Simulation summary

HSEsol predicts that MgCd4S3Te2 (space group R3m) has a computed lowest direct bandgap of 0.925 eV and a directionally averaged hole effective mass (harmonic mean) of 0.343 m_0.